Q: What does r²SCAN give for tetragonal La2Pt3GaSi4 (P-4m2, #115)?
A: The density of states within about 0.4 eV of the Fermi level is 0.310 states/eV per atom.

Q: What does GAM give for Ru3Ir (P63/mmc)?
A: The density of states within about 0.4 eV of the Fermi level is 0.911 states/eV per atom.

Task: estimate the HSE result for Ge replacing Si (Ge_Si) in orthorhombic V4C2Si (Cmcm, #63) (1 in 6).
Answer: density of states within about 0.4 eV of the Fermi level 0.410 states/eV per atom

Task: estimate the GGA-PBEsol result for In replacing Ge (In_Ge) (next to 1 Ge and 3 Si) in trigonal Ge3Si7C2 (P3m1, #156) (1 in 12).
Answer: density of states within about 0.4 eV of the Fermi level 0.150 states/eV per atom

Task: estimate the BLYP result for rocksalt InP (Fm-3m, #225).
Answer: density of states within about 0.4 eV of the Fermi level 0.534 states/eV per atom

Q: What does HSE give for orthorhombic SrZnIn3 (Fmm2, #42)?
A: The density of states within about 0.4 eV of the Fermi level is 0.245 states/eV per atom.

Q: What does optB88-vdW give for Mn substituting for Cu (8-fold site) in CuFeSb (R3m) (1 in 8)?
A: The density of states within about 0.4 eV of the Fermi level is 0.624 states/eV per atom, the spin polarisation near the Fermi level is -17.17 %, the net spin moment of the cell is 20.14 μB and the largest spin moment on one atom is 2.990 μB.

Task: estimate the MS1 result for Cr replacing Mo (Cr_Mo) (next to 2 Mo and 6 V) in rhombohedral V3Mo4 (R-3, #148) (1 in 16).
Answer: density of states within about 0.4 eV of the Fermi level 0.736 states/eV per atom

Q: What does GGA-PBEsol give for a neutral Ru antisite on the Ni site (Ru_Ni) in tetragonal BaNiRuGe2 (I-4m2, #119) (25-atom cell)?
A: The density of states within about 0.4 eV of the Fermi level is 0.408 states/eV per atom.

Q: What does PBEsol+SOC give for Fe replacing vanadium (Fe_V) in 1T-VS2 (25% Fe)?
A: The density of states within about 0.4 eV of the Fermi level is 0.507 states/eV per atom, the net spin moment of the cell is 0.015 μB and the largest spin moment on one atom is 0.007 μB.

Task: estimate the GGA-PBEsol result for monoclinic Zr2TaNb3N6 (Pm, #6) (remark: doubtful: it relaxed to a cell whose proportions differ from the given one's by over 8%).
Answer: density of states within about 0.4 eV of the Fermi level 0.326 states/eV per atom

Q: What does SOGGA11 give for Sn replacing Cu (Sn_Cu) in cubic Pt7Cu (Fm-3m, #225) (12.5% Sn)?
A: The density of states within about 0.4 eV of the Fermi level is 1.169 states/eV per atom.

Q: What does rVV10 give for vanadium replacing Nb in trigonal NbMoSeTe3 (P3m1, #156) (1 in 4)?
A: The density of states within about 0.4 eV of the Fermi level is 0.475 states/eV per atom, the spin polarisation near the Fermi level is -6.74 %, the net spin moment of the cell is 3.049 μB and the largest spin moment on one atom is 1.333 μB.

Task: estimate the rev-vdW-DF2 result for PdGeTe (P213).
Answer: density of states within about 0.4 eV of the Fermi level 0.332 states/eV per atom

Task: estimate the PBEsol+SOC result for cubic TaVFe4 (F-43m, #216) (remark: doubtful).
Answer: density of states within about 0.4 eV of the Fermi level 1.326 states/eV per atom and largest orbital moment on one atom, in size 0.093 μB

Q: What does optB86b-vdW give for Cu replacing Mg (Cu_Mg) in monoclinic MgRh3B (C2, #5) (1 in 6)?
A: The density of states within about 0.4 eV of the Fermi level is 0.677 states/eV per atom.